hybrid DFT (HSE06) gives HfMoTa2Si4 (Pmmm) a calculated bandgap energy of 0.0 eV. DFT (r2SCAN) predicts that Ti2AlCN2 (I4mm) (at 8 gigapascals) has a calculated bandgap energy of 0.0 eV.